Computed values

Compound & Symmetry & Case & Theory & Remark & Result \\
\hline
BCuOSe & Cc & at 6 GPa & HISS+SOC & - & theoretical VBM–CBM gap 2.91 eV \\
BCd$_{2}$ & P$\bar{3}$m1 & - & PET-OMat-S (machine-learned potential) & without LO-TO splitting & top zone-centre optical mode 561 cm-1 \\